Calculated properties

IrF$_{3}$ (R-3c, no. 167)
functional: DFT (r2SCAN)
remark: without LO-TO splitting
maximum zone-center phonon frequency (no LO-TO splitting): 585 cm^-1

NiSnTeO$_{6}$ (P-31c, no. 163)
functional: r²SCAN+U
F$_{vib}$ including zero-point energy at 50 K: 74 meV/atom
F$_{vib}$ including zero-point energy at 100 K: 73 meV/atom
F$_{vib}$ including zero-point energy at 200 K: 66 meV/atom
F$_{vib}$ including zero-point energy at 298 K: 53 meV/atom
F$_{vib}$ including zero-point energy at 600 K: -22 meV/atom
F$_{vib}$ including zero-point energy at 1000 K: -177 meV/atom

MgCdS$_{2}$ (I-42d, no. 122), T/K = 300
functional: DFT (r2SCAN)
cubic anharmonic force as a percentage of the harmonic force at classical thermal displacements: 22
four-phonon scattering as a percentage of all scattering of heat-carrying phonons: 14
Wigner coherence term as a percentage of total κ$_{L}$: 2

TeSe$_{3}$O (P1, no. 1), p-type carriers
functional: HSE06+SOC
maximum S²σ/τ at room temperature: 5.4 ×10¹⁰ W/(m K² s)
maximum S²σ/τ at 600 K: 15 ×10¹⁰ W/(m K² s)
maximum S²σ/τ at 900 K: 23 ×10¹⁰ W/(m K² s)

antipolar orthorhombic ZrO$_{2}$, T/K = 300
functional: DFT (r2SCAN)
lattice thermal conductivity (k$_{L}$): 11 W m-1 K-1
k$_{L}$ (no isotope scattering): 11 W m-1 K-1
lattice contribution to the thermal conductivity with 100 nm grains: 7.0 W m-1 K-1
lattice thermal diffusivity (D$_{lat}$): 3.9 mm²/s
isochoric heat capacity Cv: 2.77 MJ/(m³ K)
anharmonic phonon linewidth as a percentage of phonon frequency (weighted by heat capacity): 1.7
lab value: ZrO2 (phase not stated): thermal conductivity = 2.1 W/(m K) (ceramic, 298 K)

BaCdAsF (P4/nmm, no. 129), n-type conduction
functional: r²SCAN+SOC
maximum power factor per unit relaxation time (PF/τ) for Seebeck magnitudes ≥ 100 μV/K at 900 K: 17 ×10¹⁰ W/(m K² s)

SrPdSi (P2$_{1}$3, no. 198)
functional: r²SCAN+SOC
remark: The undoped crystal's own electrons and holes change the coefficient by 10 μV/K or more up to 10²¹ per cm³ at 300 K, up to 10²¹ at 600 K and up to 10²¹ at 900 K, and the second set's often at heavier doping and lower temperature too. Those values hang on the overlap, and on giving electrons and holes the same relaxation time. HSE06 gives these bands no gap
intrinsic carrier concentration at room temperature: 1.2e+21 per cm³
intrinsic carrier concentration at 600 K: 1.2e+21 per cm³
intrinsic carrier concentration at 900 K: 1.3e+21 per cm³

CaPdP2O7 (Imma)
functional: DFT (r2SCAN)
Ca a-axis RMS displacement at 298 K: 0.110 Å
rms displacement of Ca along the b axis at 298 K: 0.092 Å
rms thermal displacement of Ca atoms parallel to c at 298 K: 0.083 Å
Pd a-axis RMS displacement at 298 K: 0.076 Å
rms displacement of Pd along the b axis at 298 K: 0.077 Å
rms thermal displacement of Pd atoms parallel to c at 298 K: 0.076 Å